According to r²SCAN, tin at the Σ5 (001) twist grain boundary in face-centered cubic iridium (one solute atom per 0.74 nm²) (remark: this method missed its lab check) has a solute segregation energy to the lowest-energy site from a substitutional site in bulk Ir (negative if bound) of -0.86 eV.